First-principles data

| Formula | Space group | System | Method | Remark | Result |
|---|---|---|---|---|---|
| ordered Zr$_{0.5}$Ti$_{0.5}$S$_{3}$ | Pm, No. 6 | - | DD-r2SCANH with spin-orbit coupling | - | DD-r2SCANH minimum direct gap minus fundamental gap 0.02 eV |
| Cd$_{7}$Al$_{8}$SnSb$_{8}$Te$_{8}$(011) slab | P1, No. 1 | - | r²SCAN | may be polar | E$_{surf}$ 0.46 J/m^2 |
| NaMnF4 | P21/c | - | r²SCAN | - | D$_{calc}$ 3.35 g/cm^3; E$_{hull}$ (compound itself excluded from the hull) -25 meV atom⁻¹; crystal binding energy relative to isolated atoms 4.25 eV/atom |
| Y$_{10}$Sn$_{4}$C$_{3}$ | I4/mmm, No. 139 | - | r²SCAN | - | E$_{f}$ -0.81 eV/atom |
| Ca$_{3}$AlO | Pm$\bar{3}$m, No. 221 | - | r²SCAN | - | D$_{calc}$ 2.42 g/cm^3; E$_{hull}$ (compound itself excluded from the hull) 13 meV atom⁻¹; crystal binding energy relative to isolated atoms 3.94 eV/atom; DOS at the Fermi level 0.54 per eV per atom |
| Na$_{6}$TlI$_{8}$ | Fm$\bar{3}$m, No. 225 | - | r2SCAN+rVV10 | - | total magnetic moment per atom 0.00 μ_B/atom |
| Sr$_{2}$PdSn$_{6}$ | Cmce, No. 64 | - | r²SCAN | - | D$_{calc}$ 6.42 g/cm^3; E$_{hull}$ (compound itself excluded from the hull) 9 meV atom⁻¹; crystal binding energy relative to isolated atoms 3.55 eV/atom; DOS at the Fermi level 0.30 per eV per atom |
| MnCd$_{4}$In$_{8}$Sn$_{3}$As$_{16}$ | I$\bar{4}$m2, No. 119 | - | r2SCAN+rVV10 | - | E$_{f}$ -0.24 eV/atom |
| Y$_{2}$Pd$_{4}$Ga$_{3}$ | Cmce, No. 64 | - | r²SCAN | - | bulk elastic modulus 121 GPa |
| TaWB | Cmcm, No. 63 | - | r²SCAN | - | E$_{f}$ -0.59 eV/atom |
| Y2Cu2Ag | P4/mbm | - | r2SCAN+rVV10 | - | D$_{calc}$ 6.84 g/cm^3; E$_{hull}$ (compound itself excluded from the hull) 34 meV atom⁻¹; crystal binding energy relative to isolated atoms 4.26 eV/atom; DOS at the Fermi level 0.83 per eV per atom |
| Be15MoO16 | Cm | - | r²SCAN | - | E$_{f}$ -2.69 eV/atom |
| SrGaAlTe4 | P4/nbm | (100) surface | r2SCAN+rVV10 | - | E$_{surf}$ 0.33 J/m^2 |
| Sc$_{4}$AsTe$_{3}$(201) slab | Cmmm, No. 65 | - | r²SCAN | - | r2SCAN-calculated energy of nondissociative adsorption of H$_{2}$O -0.85 eV |
| Cu3Pt3S8 | R-3m | neutral Cu vacancy | r²SCAN | - | vacancy-induced change in total magnetic moment 0.02 μB |
| Co$_{3}$Pd$_{2}$ | I4/mmm, No. 139 | - | r²SCAN | - | max. atomic moment 2.13 μB; magnetization 1.20 T; absolute DOS spin polarization at E$_{F}$ 75 %; energetic preference for ferromagnetism over the lowest-lying alternative ordering 11 meV per magnetic atom |
| Y$_{3}$Si$_{6}$N$_{11}$ | P4bm, No. 100 | Cl$_{i}$ | r2SCAN, against HSE06's band edges | - | donor transition level below the conduction band minimum 3.53 eV; ionisation energy of the defect's deepest level with respect to the closer band edge 0.96 eV; acceptor CTL w.r.t. VBM 0.96 eV |
| ordered Hg$_{0.4}$Cd$_{0.6}$Se$_{0.2}$S$_{0.8}$ | I$\bar{4}$m2, No. 119 | In$_{Hg}$ | a hydrogen-like model (on r2SCAN+rVV10's band mass) | a hydrogen-like estimate | donor transition level below the conduction band minimum 0.01 eV; ionisation energy of the defect's deepest level with respect to the closer band edge 0.01 eV |
| Co$_{4}$Ni$_{5}$(301) slab | I4/mmm, No. 139 | - | r²SCAN | on (301), O next to Co and Ni, H to Co | r2SCAN energy of H$_{2}$O fragments coadsorbed on neighboring sites -1.10 eV |
| CoSnAs | P21/c | - | r2SCAN+rVV10 | - | theoretical energy gap 0.00 eV |
| Fe$_{8}$HfSe$_{15}$ | P1, No. 1 | - | r²SCAN | - | volume per atom 22.7 Å³ per atom |
| ordered Ge$_{0.5}$Si$_{0.5}$S$_{2}$ | P2$_{1}$/c, No. 14 | - | r2SCAN+rVV10 | - | bulk elastic modulus 15 GPa |
| Cu$_{48}$GaSn$_{15}$ | Fmm2, No. 42 | - | r²SCAN | - | bulk elastic modulus 125 GPa |
| Zr2N | P42/mnm | - | r²SCAN | - | E$_{ad}$ of H using r²SCAN -1.30 eV |